Computed values

rhombohedral TaVMoC2 (space group R3m, no. 160)
functional: DFT-PBEsol
formation energy from the elements: -0.4 eV per atom

orthorhombic TiTaNbMo5 (space group Immm, no. 71)
functional: SG4
density of states within about 0.4 eV of the Fermi energy: 0.817 states/eV per atom

rhombohedral AuSnSb (space group R3, no. 146)
functional: SCAN
remark: doubtful: it includes the strain energy of another functional's geometry
formation energy from the elements: -0.1 eV per atom

RbSr2O6I (space group R-3)
functional: DFT (LDA)
computed widest gap in the density of states around EF: 2.600 eV
computed gap between the highest occupied and lowest unoccupied levels: 2.600 eV

cubic Au2Al (space group Fm-3m, no. 225), (110)-oriented surface, 12.7 Å thin film
functional: PET-OMAD-S (machine-learned potential)
surface formation energy: 0.9 J/m2

hexagonal BaNiO3 (space group P63mc, no. 186)
functional: DFT-HSE06
remark: doubtful: it includes the strain energy of another functional's geometry
formation energy from the elements: -1.8 eV per atom

monoclinic ordered Mg0.125Cd0.5Zn0.375S (space group Pm, no. 6), substitutional In on the Cd site (In_Cd) (site 3 of 4), on 1 of 8 sublattice sites
functional: PET-MAD-S 1.6+D3(BJ) (machine-learned potential)
substitution energy: 0.5 eV

tetragonal ordered NbW0.5Mo0.5 (space group P4/mmm, no. 123), neutral vacancy on the Mo sublattice (V_Mo), pure-element reservoirs, 32-atom supercell
functional: DFT-PBEsol
E_f: 3.2 eV

Li4CaSc3 (space group Cmmm)
functional: DFT-PBEsol
average distance d_avg from Li to the 8 nearest atoms: 3.085 Å

In4GaAs5 (space group I-4m2)
functional: DFT-PBEsol
formation energy from the elements: -0.2 eV per atom

TiPt3Cu2 (space group P2/m)
functional: DFT-r2SCAN
V/N: 14 Å3/atom

As2Se3, atomically thin sheet
functional: PBEsol+D3
conduction band minimum below the vacuum level: 4.8 eV